With DFT (PBEsol), we obtain for TaNb2N3 (Imm2) a V/N of 10.7 A^3/atom.